Calculated properties

With r2SCAN ΔSCF on r2SCAN+rVV10 geometries, we obtain for an N atom (in C4H12NOSi; bonded to 2 C and Si; accepting an H bond from O) of the adsorbed product of the step O-SiH2(NEt2)* + N2O → O-SiH(NEt2)(OH)* + N2 (earlier: SiH2(NEt2)2 binds at O-H and loses NEt2 as HNEt2) on α-cristobalite SiO2 (101) with silanol number α_OH = 4.9 nm⁻² (single silanols) (adsorbed at an areal density of 0.61/nm²) (remark: not checked against measurements; the product may have lower forms) a core-level N 1s binding-energy shift (relative to N bonded to 2 C and Si in gaseous SiH2(NEt2)2) of 0.47 eV, an initial-state part of the N 1s shift (relative to N bonded to 2 C and Si in gaseous SiH2(NEt2)2) of 1.03 eV and a final-state (screening) part of the N 1s shift (relative to N bonded to 2 C and Si in gaseous SiH2(NEt2)2) of -0.56 eV.